Computed values

* α-cristobalite SiO2(101) with 4.9 single silanols per nm², band of the antisymmetric Hf-N stretch of N bonded to two C and Hf (mixed with the rock of CH3 bonded to N; bend of OH bonded to Hf and Si; one mode per cell) at the reacting site after the step B-O-H* + Hf(NMe2)4 → B-O-Hf(NMe2)3* + HNMe2 (earlier: BCl3 binds at O-H and loses Cl as HCl, then H2O replaces the grafted group's Cl with OH, releasing HCl (twice)), 1.6 nm² cell: rev-vdW-DF2 (remark: the product may have lower forms) average bond length for the stretching mode 2.042 angstrom
* the reaction SiCl2CH3* → CH3* + SiCl2* on Ni/Si-terminated NiSi(010) (axes b < a < c): r2SCAN+rVV10//rev-vdW-DF2 (remark: not checked against measurements) ΔE<sub>r</sub> (each adsorbed species calculated separately) -0.68 eV
* GaSb (gallium antimonide) (space group No. 216), in biaxial tension in (100), equal strains in the plane, free along its normal: r2SCAN small-strain biaxial modulus 91 GPa
* In<sub>0.5</sub>Ga<sub>0.5</sub>As(110) + 2.7 Cl/nm² (adsorbed on the bare surface), reaction HCl(g) → Cl(surface) + 1/2 H2(g), 1.46 nm² cell: rev-vdW-DF2//r2SCAN+rVV10 (remark: r2SCAN+rVV10 missed its lab check on metals; a rebuilt layer, which a real surface needn't reach; the alloy is an ordered stand-in) cumulative average reaction energy up to this coverage, starting from zero -0.97 eV
* the reaction cyclo[CH(CH2CH3)CH2CH2CH2CH2]* → cyclo[C(CH2CH3)CH2CH2CH2CH2]* + H* on Al-terminated NiAl(100): rev-vdW-DF2 (remark: not checked against measurements) ΔE<sub>r</sub> (each adsorbed species calculated separately) -0.37 eV
* wurtzite-phase Ga<sub>0.67</sub>Sc<sub>0.33</sub>N (0001) layer between two grounded Zr-terminated ZrB<sub>2</sub> (0001) contacts, 8 cation planes thick, ordered alloy with zigzag chains of the rarer cation, AlB2-type ZrB2 strained to fit the film, single domain: r2SCAN+rVV10 (remark: not checked against measurements) bulk-averaged out-of-plane polar cation–anion offset Δz<sub>bulk</sub> 0.58 angstrom
* thermal MoSi<sub>2</sub> ALD (MoBr<sub>4</sub> → Si<sub>3</sub>H<sub>8</sub>) on the Si-terminated (10-11) face of hexagonal-phase MoSi<sub>2</sub>, doses: 10 Pa for 2 s then 100 Pa for 10 s, with 5 s purges: a mean-field microkinetic model on optB88-vdW//rev-vdW-DF2 (worse than guessing on published processes) (remark: this model missed its lab check; growth from the precursor alone may be false; some by-products' volatility is assumed; saturation is unsure, as dense layers rebuild the surface; self-limited growth, off the film's composition, with solid MoBr2 favoured; the amount may depend on the film's assumed reach; the cycles swing, perhaps falsely, and their mean is taken) net Mo deposition per ALD cycle at 100 °C 2.4 atoms/nm², net Si deposition per ALD cycle at 100 °C 3.2 atoms/nm²
* amorphous In-Ga-Zn oxide (In:Ga:Zn = 1:1:2), O atom (bonded to 1 In, 1 Ga and 1 Zn; 3.89 Å from the defect) at an O vacancy (charge +2; the missing O was bonded to 1 In, 1 Ga and 1 Zn; nearest metals In at 2.2 Å, Ga at 2.3 Å, Zn at 2.4 Å, Zn at 3.2 Å and Zn at 3.3 Å): r2SCAN (remark: not checked against measurements; a learned potential made the glass; without the cell's charged background, about 0.2 eV higher per unit of positive charge; with the core hole its sign may differ) initial-state O 1s core-level shift (CLS) from the mean O binding energy in the defect-free film -0.26 eV, O 1s BE shift (initial state only, same atom, defective minus pristine) -0.01 eV
* Ga vacancy near the interface between SiO<sub>2</sub> and GaN(1-100), 0.6 Å into the GaN from interface 2, at a site bonded to 3 N + 1 O: HSE06 (remark: one site in one model; shallow levels aren't counted; includes a wider rearrangement of the stack; the carrier is trapped on other atoms nearby) q(E<sub>F</sub> = E<sub>VBM</sub>), GaN 3 e, q(E<sub>F</sub> = E<sub>CBM</sub>), GaN -3 e
* 3C-silicon carbide (space group No. 216), Fe dopant on a Si site (Fe<sub>Si</sub>), 3C polytype, charge +2, spin 1, about Td symmetry, nucleus: Fe with 4 C at 1.91 Å, part of the defect and with the most spin: PBEsol on HSE06 geometries (remark: may be spin-contaminated) ∫(ρ↑ − ρ↓) dV over the atom's Voronoi cell 1.703 electrons
* BP (space group F-43m), in tension along [111], other stresses relaxed: r2SCAN length of the most stretched B–P bond at 0% tensile strain 1.964 angstrom, length of the most stretched B–P bond at 1% tensile strain 1.979 angstrom, length of the most stretched B–P bond at 2.5% tensile strain 2.004 angstrom, length of the most stretched B–P bond at 5% tensile strain 2.049 angstrom, length of the most stretched B–P bond at 7.5% tensile strain 2.099 angstrom, length of the most stretched B–P bond at 10% tensile strain 2.156 angstrom
* W<sub>2</sub>N (ditungsten nitride) (space group No. 141), free-standing (001) nanofilm (thickness 0.79 nm), 12 atomic layers, both faces W-terminated and cut 0.14 Å above the next N layer: RPBE on rescaled r2SCAN geometries (remark: this method missed its lab check on elements' work functions) Φ 3.70 eV